Calculated properties

- (11-2) brannerite-type magnesium metavanadate surface (C2/m, no. 12): DFT (r2SCAN) surface energy 0.9 J/m²